First-principles data

compound	case	theory	remark	chemical shift ΔEb of the chlorine 2p3/2 binding energy relative to chlorine bonded to zirconium in ZrCl4 vapour [eV]	initial-state component of the Cl 2p3/2 binding energy shift with respect to Cl bound to Zr in gaseous ZrCl4 [eV]	final-state relaxation contribution to the Cl 2p3/2 chemical shift from chlorine bonded to zirconium in the free ZrCl4 molecule [eV]
HfO2(001) (monoclinic, clean surface)	Cl atom (bonded to Zr, and to 2 Hf of the surface) of intact adsorbed ZrCl4, areal coverage of 0.95 per square nanometer	r2SCAN ΔSCF on r2SCAN+rVV10 geometries	not checked against measurements; the surface is metastable, as it has a lower form; partly dissociated, with a bond stretched by over 18%; a bond of the surface opens	-0.97	0.32	-1.29